Calculated properties

When a Pca2_1 ZrO<sub>2</sub> (100) slab in vacuum (6 cation layers) (polar axis: c, adsorbed H<sub>2</sub>O: 3 per face, cell area: 26 Å²) is calculated with HSE06 on r2SCAN+rVV10 geometries (remark: not checked against measurements; some molecules are loosely bound and turn easily; sensitive to the arrangement of H), the magnitude of the difference between its faces' vacuum levels is 0.04 eV and the change in ionisation energy from the bare film (from the bulk band edge, mean of both faces) is -1.21 eV.

When a freestanding Hf<sub>0.5</sub>Zr<sub>0.5</sub>O<sub>2</sub> membrane with (-101) faces and 8 cation layers, derived from the monoclinic P21/c polymorph (alternating Hf/Zr layers, coverage of 2 H<sub>2</sub>O per 35 Å² surface cell on each side) is calculated with LDA on r2SCAN+rVV10 geometries (remark: not checked against measurements; sensitive to the arrangement of H), the magnitude of the difference between its faces' vacuum levels is 0.00 eV.

We ran HSE06 on r2SCAN+rVV10 geometries on a free-standing (010) film of 6 cation layers cut from polar orthorhombic (Pca21) HfO2 (polar axis c, with 3 H2O taken up on each face per 26 Å² cell) (remark: not checked against measurements; some molecules are loosely bound and turn easily; sensitive to the arrangement of H) and found that its magnitude of the difference between its faces' vacuum levels is 0.04 eV and its change in ionisation energy from the bare film (from the bulk band edge, mean of both faces) is -1.36 eV.